Simulation summary

Within r²SCAN, CuAl<sub>2</sub>CrTi<sub>2</sub>S<sub>8</sub> in Cm, No. 8 is found to have an absolute value of eQV_zz/h at the chromium nucleus of 4.58 MHz, a Cr NQR frequency ν<sub>NQR</sub> (highest line) of 2.30 MHz, a main component V<sub>zz</sub> of the EFG tensor at Ti of 2.47 ×10²¹ V/m², an EFG asymmetry parameter η at the Ti site of 0.60, an absolute value of eQV_zz/h at the titanium nucleus of 14.8 MHz and a Ti NQR frequency ν<sub>NQR</sub> (highest line) of 3.04 MHz. Within r²SCAN, Mg2AuBi in P4/mmm is found to have an absolute value of eQV_zz/h at the bismuth nucleus of 225 MHz and a Bi NQR frequency ν<sub>NQR</sub> (highest line) of 37.5 MHz. Within r²SCAN, TiTaRh<sub>2</sub> in P4/mmm, No. 123 is found to have an absolute value of eQV_zz/h at the tantalum nucleus of 362 MHz, a Ta NQR frequency ν<sub>NQR</sub> (highest line) of 77.6 MHz, a main component V<sub>zz</sub> of the EFG tensor at Rh of 2.85 ×10²¹ V/m² and an EFG asymmetry parameter η at the Rh site of 0.36. VMnGa<sub>5</sub> in Cmmm, No. 65 was studied in r²SCAN, where its absolute value of eQV_zz/h at the manganese nucleus equals 43.8 MHz and its Mn NQR frequency ν<sub>NQR</sub> (highest line) equals 12.5 MHz. EuLuPd2 in P4/mmm was studied in r²SCAN, where its absolute value of eQV_zz/h at the lutetium nucleus equals 693 MHz, its Lu NQR frequency ν<sub>NQR</sub> (highest line) equals 149 MHz, its main component V<sub>zz</sub> of the EFG tensor at Pd equals -0.79 ×10²¹ V/m², its EFG asymmetry parameter η at the Pd site equals 0.00, its absolute value of eQV_zz/h at the palladium nucleus equals 12.5 MHz and its Pd NQR frequency ν<sub>NQR</sub> (highest line) equals 3.76 MHz. Within r²SCAN, Mg<sub>2</sub>GaSn in P4/mmm, No. 123 is found to have an absolute value of eQV_zz/h at the gallium nucleus of 16.4 MHz, a Ga NQR frequency ν<sub>NQR</sub> (highest line) of 8.21 MHz, a main component V<sub>zz</sub> of the EFG tensor at Sn of -9.53 ×10²¹ V/m² and an EFG asymmetry parameter η at the Sn site of 0.00. Within r²SCAN, BaY2ZnO5 in Pnma is found to have an absolute value of eQV_zz/h at the zinc nucleus of 13.5 MHz and a Zn NQR frequency ν<sub>NQR</sub> (highest line) of 4.04 MHz. Within r2SCAN+rVV10, C<sub>6</sub>H<sub>10</sub>Cl<sub>2</sub>Cu<sub>2</sub>N<sub>2</sub>O<sub>2</sub> in C2/c, No. 15 is found to have an absolute value of eQV_zz/h at the copper nucleus of 28.3 MHz, a Cu NQR frequency ν<sub>NQR</sub> (highest line) of 14.5 MHz, a main component V<sub>zz</sub> of the EFG tensor at O of -3.66 ×10²¹ V/m², an EFG asymmetry parameter η at the O site of 0.24, an absolute value of eQV_zz/h at the oxygen nucleus of 2.26 MHz and an O NQR frequency ν<sub>NQR</sub> (highest line) of 0.672 MHz. Within r²SCAN, TiZn<sub>2</sub>Al in P4/mmm, No. 123 is found to have an absolute value of eQV_zz/h at the zinc nucleus of 12.9 MHz, a Zn NQR frequency ν<sub>NQR</sub> (highest line) of 3.82 MHz, a main component V<sub>zz</sub> of the EFG tensor at Al of 2.66 ×10²¹ V/m², an EFG asymmetry parameter η at the Al site of 0.00, an absolute value of eQV_zz/h at the aluminum nucleus of 9.42 MHz and an Al NQR frequency ν<sub>NQR</sub> (highest line) of 2.83 MHz. Within r²SCAN, HfTaNiSi<sub>2</sub> in C2/m, No. 12 is found to have an absolute value of eQV_zz/h at the tantalum nucleus of 949 MHz, a Ta NQR frequency ν<sub>NQR</sub> (highest line) of 190 MHz, a main component V<sub>zz</sub> of the EFG tensor at Ni of 2.35 ×10²¹ V/m², an EFG asymmetry parameter η at the Ni site of 0.10, an absolute value of eQV_zz/h at the nickel nucleus of 9.19 MHz and a Ni NQR frequency ν<sub>NQR</sub> (highest line) of 4.60 MHz. MgIrAl<sub>2</sub> in Cmcm, No. 63 was studied in r²SCAN, where its absolute value of eQV_zz/h at the aluminum nucleus equals 9.45 MHz and its Al NQR frequency ν<sub>NQR</sub> (highest line) equals 2.78 MHz. La<sub>5</sub>Zn<sub>2</sub>Ge in I4/mcm, No. 140 was studied in r²SCAN, where its absolute value of eQV_zz/h at the germanium nucleus equals 21.5 MHz and its Ge NQR frequency ν<sub>NQR</sub> (highest line) equals 3.59 MHz. Within r²SCAN, Ti<sub>3</sub>VZn<sub>2</sub> in P4/mmm, No. 123 is found to have an absolute value of eQV_zz/h at the zinc nucleus of 2.24 MHz and a Zn NQR frequency ν<sub>NQR</sub> (highest line) of 0.606 MHz. Within r²SCAN, LaAuOTe in Cmme, No. 67 is found to have an absolute value of eQV_zz/h at the oxygen nucleus of 0.212 MHz, an O NQR frequency ν<sub>NQR</sub> (highest line) of 0.058 MHz, a main component V<sub>zz</sub> of the EFG tensor at Te of -35.1 ×10²¹ V/m² and an EFG asymmetry parameter η at the Te site of 0.89. Within r2SCAN+U, NaNiZr<sub>2</sub>F<sub>11</sub> in C2/m, No. 12 is found to have an absolute value of eQV_zz/h at the nickel nucleus of 3.66 MHz, a Ni NQR frequency ν<sub>NQR</sub> (highest line) of 1.84 MHz, a main component V<sub>zz</sub> of the EFG tensor at Zr of -5.83 ×10²¹ V/m², an EFG asymmetry parameter η at the Zr site of 0.80, an absolute value of eQV_zz/h at the zirconium nucleus of 24.8 MHz and a Zr NQR frequency ν<sub>NQR</sub> (highest line) of 6.79 MHz. TaNiIr in P6<sub>3</sub>/mmc, No. 194 was studied in r²SCAN, where its absolute value of eQV_zz/h at the nickel nucleus equals 2.48 MHz and its Ni NQR frequency ν<sub>NQR</sub> (highest line) equals 1.24 MHz.